* bulk Janus 3R-MoSSe, 2D form, number of layers: 3: PBE+D3(BJ) (remark: doubtful) EA 5.37 eV